Simulation summary

TaFePd6 (P4/mmm) by r2SCAN → formation energy -0.32 eV per atom
Sm16Zn7GaSb32 (I-42m) by r²SCAN+rVV10 → formation energy -0.86 eV per atom
ordered Sr$_{1.5}$Ca$_{1.5}$Ru$_{2}$O$_{7}$ (P1, triclinic) by r2SCAN → formation energy -2.24 eV per atom
Ca$_{2}$HSb (P4/nmm, tetragonal) by r²SCAN+rVV10 → formation energy -1.07 eV per atom
Ni21Sb2P6 (Fm-3m) by r2SCAN → formation energy -0.38 eV per atom
LuPrSe$_{3}$ (Cmcm, orthorhombic) by r²SCAN+rVV10 → formation energy -2.18 eV per atom
CdMgPt (P6$_{3}$/mmc, hexagonal) by r2SCAN → formation energy -0.55 eV per atom
K$_{3}$Rb$_{3}$Se$_{13}$Sn$_{3}$Zn$_{4}$ (R3m, rhombohedral) by HSE06+D3 → formation energy -0.91 eV per atom
La$_{3}$N$_{2}$ (C2/m, monoclinic) by r²SCAN+rVV10 → formation energy -1.26 eV per atom
Ti6C5 (C2/m) by r2SCAN → formation energy -0.98 eV per atom
C$_{2}$NZr$_{3}$ (P-3m1, trigonal) by LDA → formation energy -1.37 eV per atom
OTi$_{4}$ (R-3, rhombohedral) by r2SCAN → formation energy -1.22 eV per atom
Ag$_{24}$AsP$_{7}$Se$_{32}$ (Cm, monoclinic) by r²SCANh → formation energy -0.19 eV per atom
inverse perovskite Ca₃TlN by r2SCAN → formation energy -0.77 eV per atom
Ca$_{7}$CdO$_{16}$ (P1, triclinic) by r²SCAN0 → formation energy -1.92 eV per atom
Ag8Cd16PtAl7O32 (Cm) by r2SCAN → formation energy -1.49 eV per atom